Calculated properties

According to TM, NiAu5In4 [C2/m, #12] has a heat of formation of -0.10 eV/atom.
According to DFT (r2SCAN), Ba2AgB2Se6 [C2/m, #12] has an average distance from the Se site to the atoms in its nearest-neighbour shell of 1.950 Å.
At the PET-OMAD-S (machine-learned potential) level, mercury tungstate [Cmcm, #63] shows a relative total energy (I41/a phase taken as zero) of -11.81 meV atom⁻¹.
At the hybrid DFT (HSE06) level, BaPdSb [P63/mmc, #194] shows a mean atomic volume of 30.2 A^3/atom.
At the GFN1-xTB (tight binding) level, ordered Al0.625Ga0.375P0.5As0.5 [P1, #1] (-1.5% uniaxial strain along [100]) shows a mean atomic volume of 17.6 A^3/atom.
According to DFT (r2SCAN), Cr3AgSe8 [C2/m] (spins ferromagnetic) has an electronic DOS in a window of about ±0.4 eV centered on the Fermi energy of 0.392 states/eV per atom, a spin polarization near the Fermi level of 49.77 % and a maximum spin magnetic moment on a single atom of 3.144 μ_B.
According to DFT (r2SCAN), Mg3ZnV2O8 [R-3m] (-2.4% uniaxial strain along [0001]) has a magnetic moment of 0.14 μB/atom.
At the DFT (PBEsol) level, PtPdCd4 [P4/mmm, #123] shows a mean atomic volume of 20.9 A^3/atom.
At the DFT (r2SCAN) level, Fe3CuPtNi7 [Pmmm] shows a bulk elastic modulus of 208 GPa.
According to DFT (r2SCAN), Sb2CrO2S3 [I4/mmm, #139] (no spin) (remark: doubtful: it includes the strain energy of another functional's geometry) has an energy relative to the FM-initialized state of 1733 meV per Cr atom.
At the hybrid DFT (HSE06) level, Pd2Pt6In [Imm2] (+0.75% biaxial strain in the (100) plane) shows a mean atomic volume of 15.5 A^3/atom.
According to PET-OMAD-S (machine-learned potential), LaY2ScP4 [Imma, #74] (-0.75% biaxial strain in the (001) plane) has a mean atomic volume of 22.2 A^3/atom.
According to DFT (r2SCAN), KNiO6I [P312, #149] (+1.2% uniaxial strain along [0001]) has a median ħω of optical transitions of 4.028 eV, an E_strain of 0.151 meV atom⁻¹ and a uniaxial stress (+ tensile, − compressive) of 0.648 GPa.
According to rev-vdW-DF2, ZrSnPtS6 [P3m1, #156] (+1% biaxial strain in the (0001) plane, other dimensions held) has a calculated energy gap of 0.50 eV.
According to GLLB-SC, CaPb2Te3 [Immm, #71] has an electron band mass of 0.19 m_e.
At the M06 level, ordered Ga0.25Al0.75Sb0.25As0.75 [P3m1, #156] shows a calculated minimum vertical band gap of 1.255 eV.